Crystal  Symmetry  System  Functional  Remark  Result
palladium tin germanide (Pd₂SnGe)  Pmn2₁  -1% uniaxial strain along [100]  rVV10  -  density of states within about 0.2 eV of the Fermi energy 0.284 states/eV per atom; strain energy per atom 0.249 meV per atom; uniaxial stress σ (positive in tension) -0.381 GPa
NbTi3Si4  Pmmm  +1% biaxial strain in the (001) plane  PBEsol  -  density of states within about 0.2 eV of the Fermi energy 0.610 states/eV per atom; strain energy per atom 1.346 meV per atom; average in-plane stress (σxx + σyy)/2 (tensile > 0) 1.553 GPa
simple cubic Sb  -  -  r2SCAN+D3(BJ)  -  density of states within about 0.2 eV of the Fermi energy 0.442 states/eV per atom; average vF 16.52 10⁵ m/s
cadmium copper oxide (CdCu₄O₅)  Cm  -  PBE  -  density of states within about 0.2 eV of the Fermi energy 0.960 states/eV per atom; maximum local spin moment 0.002 μB
Zr2CoNiIn  Cmmm  +1.5% biaxial strain in the (001) plane, other dimensions held  PBEsol  -  density of states within about 0.2 eV of the Fermi energy 0.689 states/eV per atom; strain energy per atom 6.896 meV per atom; average in-plane stress (σxx + σyy)/2 (tensile > 0) 4.480 GPa
LaNi2Ge2  I4/mmm  -  r2SCAN  -  density of states within about 0.2 eV of the Fermi energy 0.738 states/eV per atom
calcium titanium niobium oxide (Ca₂TiNbO₆)  P4/mmm  -  LDA  -  density of states within about 0.2 eV of the Fermi energy 0.187 states/eV per atom
SnSi₄C₂Ge₃  Cm  -2% biaxial strain in the (001) plane  r2SCAN  -  density of states within about 0.2 eV of the Fermi energy 0.053 states/eV per atom; strain energy per atom 10.19 meV per atom; average in-plane stress (σxx + σyy)/2 (tensile > 0) -4.739 GPa
CsCl-type HfRu  -  -3% biaxial strain in the (110) plane  revPBE  -  density of states within about 0.2 eV of the Fermi energy 0.230 states/eV per atom
intermetallic AgCuAl₂  Fm3̄m  -  SCAN  -  density of states within about 0.2 eV of the Fermi energy 0.373 states/eV per atom; average vF 9.244 10⁵ m/s
HfZrTiN3  P3m1  -  r2SCAN  -  density of states within about 0.2 eV of the Fermi energy 0.340 states/eV per atom
palladium cobalt boride (PdCoB₂)  Pmn2₁  on the lattice of FeCoB2  PBEsol  -  density of states within about 0.2 eV of the Fermi energy 0.551 states/eV per atom
LuYOsMg  F-43m  -  r2SCAN  -  density of states within about 0.2 eV of the Fermi energy 0.583 states/eV per atom; average vF 4.607 10⁵ m/s
iridium sulfide (IrS₂)  P3̄m1  -  PBE+D3(BJ)  -  density of states within about 0.2 eV of the Fermi energy 0.524 states/eV per atom; average vF 4.279 10⁵ m/s; G_VRH 40.47 GPa; Young's modulus E in the Hill approximation 103.8 GPa; energy relative to the Pnma phase 140.8 meV per atom
ruthenium cobalt platinum silicide (RuCoPtSi₆)  Imm2  -  AM05  -  density of states within about 0.2 eV of the Fermi energy 0.212 states/eV per atom
vanadium tungsten carbide (VWC₂)  Pmm2  -4.5% biaxial strain in the (001) plane, other dimensions held  optB88-vdW  -  density of states within about 0.2 eV of the Fermi energy 0.630 states/eV per atom; average vF 3.275 10⁵ m/s; strain energy per atom 115.6 meV per atom; average in-plane stress (σxx + σyy)/2 (tensile > 0) -46.23 GPa
zirconium molybdenum silicide (Zr₃MoSi₄)  Pm  -  PBE  -  density of states within about 0.2 eV of the Fermi energy 0.570 states/eV per atom
intermetallic AuCu₆  R3̄m  -1.5% uniaxial strain along [0001]  LDA (VWN)  -  density of states within about 0.2 eV of the Fermi energy 0.300 states/eV per atom
barium cerium molybdenum sulfide (Ba₂CeMoS₆)  P4/mmm  -  WC  doubtful  density of states within about 0.2 eV of the Fermi energy 0.446 states/eV per atom
intermetallic ScAg₂Mg  Fm3̄m  -  PBE  -  density of states within about 0.2 eV of the Fermi energy 0.731 states/eV per atom; average vF 4.869 10⁵ m/s
intermetallic RuNiAl₂  P4/mmm  +0.8% uniaxial strain along [001]  RPBE  -  density of states within about 0.2 eV of the Fermi energy 0.364 states/eV per atom; average vF 5.140 10⁵ m/s; strain energy per atom 0.653 meV per atom; uniaxial stress σ (positive in tension) 1.875 GPa
strontium titanium tin silicide (SrTiSn₂Si₂)  Amm2  -  PBE  -  density of states within about 0.2 eV of the Fermi energy 0.731 states/eV per atom
titanium niobium vanadium nitride (Ti₂NbVN₄)  Pmmm  -3% biaxial strain in the (001) plane  AM05  -  density of states within about 0.2 eV of the Fermi energy 0.540 states/eV per atom
B2NP  P3m1  -  r2SCAN  -  density of states within about 0.2 eV of the Fermi energy 0.330 states/eV per atom
strontium palladium zinc silicide (Sr₂PdZnSi₆)  Cm  at 5 GPa  PBE  -  density of states within about 0.2 eV of the Fermi energy 0.230 states/eV per atom
NbSnS₃Se  P3m1  -  LDA  -  density of states within about 0.2 eV of the Fermi energy 0.386 states/eV per atom
TaTiS₃Te  P3m1  on the lattice of TaMoS3Te  PBEsol  -  density of states within about 0.2 eV of the Fermi energy 0.693 states/eV per atom
intermetallic Pt₂CuAl  P4/mmm  +1.2% uniaxial strain along [001]  PBEsol  -  density of states within about 0.2 eV of the Fermi energy 0.199 states/eV per atom; average vF 5.698 10⁵ m/s; strain energy per atom 0.767 meV per atom; uniaxial stress σ (positive in tension) 1.689 GPa
NaBaNbBiO₆  F4̄3m  -  rSCAN  -  density of states within about 0.2 eV of the Fermi energy 0.168 states/eV per atom
tantalum tungsten oxide (TaWO₅)  Amm2  on the lattice of RuWO5  PBEsol  -  density of states within about 0.2 eV of the Fermi energy 0.306 states/eV per atom
intermetallic AgCuIn₂  P3m1  -  PBEsol  -  density of states within about 0.2 eV of the Fermi energy 0.353 states/eV per atom; average vF 9.145 10⁵ m/s; orientationally averaged unscreened plasma frequency 8.051 eV; Drude plasma frequency for light polarized in the basal plane 8.243 eV; directionally averaged resistivity–mean free path product 9.215 10⁻¹⁶ Ω m²; product of resistivity and electron mean free path in the ab plane 8.735 10⁻¹⁶ Ω m²
CoB  Pnma  -  PBEsol  doubtful  density of states within about 0.2 eV of the Fermi energy 0.172 states/eV per atom